DFT results

compound, space group, theory, remark, "energy of mixing ΔE_mix (reference states: Ga₂NAs and Al₂NAs, both in space group P4̄m2) [meV per atom]"
Al3GaN2As2, Fmm2, WC, doubtful: it includes the strain energy of another functional's geometry, -6.183
orthorhombic AlAs₂Ga₃N₂, Fmm2, DFT-PBEsol, -, -1.762